Simulation summary

We ran r2SCAN on the Re(Al) defect in rhombohedral perovskite AlLaO3 (1 in 8) and found that its net spin magnetization integrated over the cell is 2 Bohr magnetons and its maximum local spin moment is 1.132 Bohr magnetons.
We ran r2SCAN+rVV10 on the Sn(Ga) defect in Br4CuGa (I-4) (20% Sn) (remark: doubtful: it relaxed to a cell whose proportions differ from the given one's by over 8%) and found that its net spin magnetization integrated over the cell is 1 Bohr magnetons and its maximum local spin moment is 0.164 Bohr magnetons.
We ran HISS on the Ni(Ta) defect (site 2 of 2) in 4H(b)-Se2Ta (1 in 12) (remark: doubtful: the cells may be in different spin or electronic states, so their differences needn't come from the stated change) and found that its net spin magnetization integrated over the cell is 4.906 Bohr magnetons.
When the V(Si) (q = 0) defect (site 11 of 15) in ordered Sn0.0625Si0.9375 (Cm) (48-atom cell) is calculated with TM (remark: doubtful: the moment doesn't fit the electron count, so bands are partly filled on this k-mesh), the net spin magnetization integrated over the cell is 0.619 Bohr magnetons and the maximum local spin moment is 0.106 Bohr magnetons.
We ran PBEsol on S substituting for Cl (2-fold site) in a sheet of PuCl3 (1 in 24) and found that its net spin magnetization integrated over the cell is 39 Bohr magnetons and its maximum local spin moment is 4.622 Bohr magnetons.
We ran r2SCAN on the Cd(Ga) defect (next to 1 In, 1 S and 2 Se) in a sheet of GaIn3SSe3 (1 in 4) and found that its net spin magnetization integrated over the cell is 1 Bohr magnetons and its maximum local spin moment is 0.115 Bohr magnetons.
When the Ru(Y) defect in A-type O3Y2 (1 in 12) is calculated with r2SCAN, the net spin magnetization integrated over the cell is 1.001 Bohr magnetons and the maximum local spin moment is 0.802 Bohr magnetons.
We ran r2SCAN on the V(Ga) (q = 0) defect in Br4CsGa (Pnma) (24-atom cell) and found that its net spin magnetization integrated over the cell is 1 Bohr magnetons and its maximum local spin moment is 0.328 Bohr magnetons.
When the Au(Zn) defect (next to 4 Se) in HgSeTeZn (P-4m2) (1 in 8) is calculated with vdW-DF2 (remark: doubtful), the net spin magnetization integrated over the cell is 0.006 Bohr magnetons and the maximum local spin moment is 0.000 Bohr magnetons.
When the Sn(i) (q = 0) defect in O6SnV2 (P-31m) (27-atom cell) is calculated with PBEsol+SOC (remark: doubtful: the result may owe much to the strain of another method's geometry), the net spin magnetization integrated over the cell is 6.904 Bohr magnetons and the maximum local spin moment is 1.028 Bohr magnetons.
When a neutral La vacancy (site 2 of 4) in H-type La2Si2O7 (P-1) (44-atom cell) is calculated with N12, the net spin magnetization integrated over the cell is 3.001 Bohr magnetons and the maximum local spin moment is 0.509 Bohr magnetons.
We ran TASK on a neutral S vacancy (site 3 of 3) in Hf2Zr2S3Se5 (P1) (24-atom cell) and found that its net spin magnetization integrated over the cell is 1.987 Bohr magnetons and its maximum local spin moment is 0.502 Bohr magnetons.
We ran r2SCAN on the Re(Zn) defect (site 2 of 2) in alpha-O8V2Zn3 (1 in 6) and found that its net spin magnetization integrated over the cell is 0.989 Bohr magnetons and its maximum local spin moment is 0.224 Bohr magnetons.
We ran r2SCAN+rVV10 on the V(Fe) (q = 0) defect (site 1 of 2) in FeKSSe (P2) (32-atom cell) and found that its net spin magnetization integrated over the cell is 2 Bohr magnetons and its maximum local spin moment is 3.356 Bohr magnetons.
We ran HLE17 on the V(Mn) (q = 0) defect in Ba2MnO6U (Fm-3m) (40-atom cell) and found that its net spin magnetization integrated over the cell is 13 Bohr magnetons and its maximum local spin moment is 3.795 Bohr magnetons.
We ran rev-vdW-DF2 on a neutral Te vacancy (site 5 of 6) in WMo3S2Te6 (Cm) (24-atom cell) (remark: doubtful) and found that its net spin magnetization integrated over the cell is 0.198 Bohr magnetons and its maximum local spin moment is 0.070 Bohr magnetons.